Within r2SCAN meta-GGA, GdK7O5 in P1 is found to have a formation energy per atom of -1.7 eV per atom.
Within r2SCAN meta-GGA, MoCsTeO6 in C2 is found to have a V/N of 16 Å³/atom.
Within VASP (PBEsol with hybrid band edges), Si with 10% Ge, doped with 10^18.1 cm⁻³ Ga, grown at 575 °C is found to have a log₁₀ of the free-hole density n_h in cm⁻³ of 17.98 and a supersaturation in energy terms of -0.188 eV.
Within r2SCAN meta-GGA, FeOs2Si in Fm-3m is found to have a lowest antisite pair formation energy of -0.22 eV.
Within VASP (PBE), {Ca11Y1}[Al7Mg1](Si12)O48:Ce is found to have a unit-cell parameter of the host of 11.987 Å and an emission energy E_em of 2.504 eV.
The (0001) surface of Pb5Sn2Te8 in P-3m1 was studied in r2SCAN meta-GGA, where its vacuum work function equals 5.3 eV.
Within r2SCAN+rVV10, Rh2LaAs2 in P4/nmm (remark: the magnetic order is undecided) is found to have a magnetization M of 0.0 μ_B/atom.
PtTeS in P3m1 (orbitals: Pt S Te) was studied in r2SCAN+D4, where its Te p-projected share of the highest occupied states of the isolated monolayer equals 24 %, its proportion of platinum s states at the bottom of the conduction band of a free-standing single layer equals 0.0 %, its proportion of platinum d states at the conduction-band edge of an isolated monolayer equals 30 %, its proportion of sulfur s states at the bottom of the conduction band of a free-standing single layer equals 3 %, its relative S-p weight at the conduction band edge of the isolated layer equals 30 % and its proportion of tellurium s states at the bottom of the conduction band of a free-standing single layer equals 0.0 %.
Within r2SCAN-D4, LAU-type SiGeO4 containing 1 sulfur bridges is found to have a bulk modulus under hydrostatic strain of 25.1 GPa.
the (113) Al3AuIr5Zr surface in P4/mmm was studied in r2SCAN meta-GGA, where its vacuum work function equals 4.5 eV.
orthorhombic Bi2Se3 in Pnma was studied in r2SCAN meta-GGA, where its crystallographic density D_x equals 7.31 g/cc, its energy above the convex hull of competing phases equals 14 meV atom⁻¹ and its cohesion energy equals 2.85 eV per atom. Experiment gives Bi2Se3 (R-3m) a density of 7500 kg/m³ and a cohesive energy of 2.62 eV per atom (heats of formation).
the (101) LaCaTeI3 surface in P21/m was studied in r2SCAN+rVV10, where its surface energy per unit area equals 0.2 J/m².